First-principles data

Crystal & System & Method & Remark & ΔE_elec(triplet − singlet) [eV] \\
\hline
gaseous HfCl2I⁻ & singlet, anion of: dichloroiodohafnium & B2GP-PLYP-D3(BJ)//ωB97X-D3(BJ) & - & 0.36 \\
gaseous IrClBr3⁺ & singlet, cation of: tribromochloroiridium & ωB97M-V//ωB97X-D3(BJ) & - & 0.45 \\
gaseous CoCp(CO)(N2) & name: carbonyl(cyclopentadienyl)(dinitrogen)cobalt & ωB97M-V//ωB97X-D3(BJ) & a ground state's spin is unsure & 0.11 \\
gaseous MoO(Me-amd)⁺ & singlet, cation of: (N,N'-dimethylacetamidinato)oxomolybdenum & ωB97M-V//ωB97X-D3(BJ) & - & 0.19 \\